First-principles data

formula & case & functional & permanent dipole moment [D] \\
\hline
gaseous CrOCl & name: chlorooxochromium & ωB97M-V without VV10//ωB97X-D3(BJ) & 2.31 \\